DFT results

We ran HSE06 on the Ba–F complex (Ba$_{\mathrm{Hf}}$–F$_{\mathrm{i}}$) in baddeleyite-type HfO$_{2}$ (charge 0, spin 1/2, about C1 symmetry, nucleus: Hf with 7 O at 2.05 to 2.26 Å, 2.23 Å from the atom with the most spin) (remark: a lower, rearranged state exists) and found that its net spin within the atom's Voronoi cell is -0.008 electrons, its p contribution to the site's PAW-sphere spin magnetisation is -0.001 electrons and its d contribution to the site's PAW-sphere spin magnetisation is -0.008 electrons.
When a Sc atom occupying a Si lattice site (Sc$_{\mathrm{Si}}$) in 3C-SiC [F$\bar{4}$3m, cubic] (3C polytype, charge 0, spin 1/2, about C3v symmetry, nucleus: Si with 4 C at 1.87 to 1.88 Å, 1.87 Å from the atom with the most spin, mean of 3 alike) is calculated with PBEsol on HSE06 geometries, the net spin within the atom's Voronoi cell is 0.007 electrons.